First-principles data

## C14H13NO4 (Pc)
r2SCAN+rVV10 results
average net Bader charge per C atom: 0.37 e
average net Bader charge per H atom: 0.07 e
average net Bader charge per O atom: -1.19 e
average net Bader charge per N atom: -1.28 e

## dolomite calcium magnesium carbonate (R-3)
DFT-r2SCAN results
bulk modulus: 99 GPa
observed: bulk modulus = 94.9 GPa (dolomite)

## Mn2Ru (Fd-3m)
DFT-r2SCAN results
average net Bader charge per Mn atom: 0.25 e
average net Bader charge per Ru atom: -0.50 e

## K2MnCl5 (I4mm)
r2SCAN+U+rVV10 results
NV (300 K): 6.3e+19 cm^-3
energy separation to the next valence band of the same spin: 0.42 eV
magnitude of the VBM offset between spin channels: 0.59 eV

## Yb2Zn3Ge3 (C2/m)
DFT-r2SCAN results
product of resistivity and electron mean free path along the least favourable axis: 38.0 ×10⁻¹⁶ Ω m²

## VCo2Al3 (P4/mmm)
DFT-r2SCAN results
CIE L*: 80
color coordinate a*: -1
b*: 6
CIE 1976 a,b chroma: 6

## In2AlSe4 (I-42m)
r2SCAN+rVV10 results
formation energy: -0.69 eV/atom

## Cs3ScV2O8 (P-3m1)
DFT-r2SCAN results
K/μ: 2.39
vl: 4.53 km/s
vt: 2.35 km/s
average speed of sound: 2.63 km/s
Debye temperature θD: 298 K
κ_min: 0.75 W/m-K